First-principles data

At the r²SCAN+rVV10 level, the reaction O-H* + WF6 → O-WF5* + HF (first ligand exchange) on TiN(111) where the next N layer is entirely O, one in three of which bears H (0.93 nm² supercell) shows a TS distance between the H and F atoms that become bonded of 0.95 Å, a TS distance between the W and O atoms that become bonded of 2.11 Å, a TS bond length of the O–H bond that is cleaved of 1.62 Å, a TS bond length of the W–F bond that is cleaved of 2.79 Å and a νi(TS), lower bound of 65 cm-1.